When Mo3Ni3B (No. 227) is calculated with PBE, the largest spin moment on one atom is 0.000 μB.
When ordered Ge0.25Si0.75C (No. 156) (-1% biaxial strain in the (0001) plane) is calculated with GFN1-xTB (tight binding), the theoretical smallest direct gap is 3.413 eV.